First-principles data

Q: What does r²SCAN+U give for NiCaO₂ (space group R-3m, no. 166)?
A: The largest local moment is 1.70 μB, the spontaneous magnetization is 0.00 T and the energy change from FM to the most stable non-FM ordering is -1 meV per magnetic atom.

Task: estimate the DFT-r2SCAN result for PdFeW₂ (space group P4/mmm, no. 123).
Answer: largest local moment 2.09 μB, spontaneous magnetization 0.00 T, absolute spin polarisation at the Fermi level 0.00 % and energy change from FM to the most stable non-FM ordering -243 meV per magnetic atom

Task: estimate the r²SCAN+rVV10 result for RuMnSb₂ (space group Pnnm, no. 58).
Answer: largest local moment 3.65 μB, spontaneous magnetization 0.54 T, absolute spin polarisation at the Fermi level 7 % and energy change from FM to the most stable non-FM ordering 6.6 meV per magnetic atom

Task: estimate the DFT-r2SCAN result for Co₂TcB (space group Cmcm, no. 63).
Answer: largest local moment 1.44 μB, spontaneous magnetization 1.00 T, absolute spin polarisation at the Fermi level 4 % and energy change from FM to the most stable non-FM ordering 17 meV per magnetic atom

Q: What does DFT-r2SCAN give for BaZrNbSe5 (space group P-1) (remark: the magnetic order is undecided)?
A: The largest local moment is 0.07 μB, the spontaneous magnetization is 0.00 T, the absolute spin polarisation at the Fermi level is 44 % and the energy change from FM to the most stable non-FM ordering is 1 meV per magnetic atom.

Q: What does r²SCAN+U give for V₂PdMgO₆ (space group P1, no. 1)?
A: The largest local moment is 0.77 μB, the spontaneous magnetization is 0.21 T and the energy change from FM to the most stable non-FM ordering is 3 meV per magnetic atom.

Task: estimate the r²SCAN+U result for Cr5O12 (space group Pbcn).
Answer: largest local moment 2.27 μB, spontaneous magnetization 0.00 T and energy change from FM to the most stable non-FM ordering -20 meV per magnetic atom

Q: What does DFT-HSE06 give for Zn2Ga3MoO8 (space group P4322)?
A: The largest local moment is 1.46 μB and the spontaneous magnetization is 0.00 T.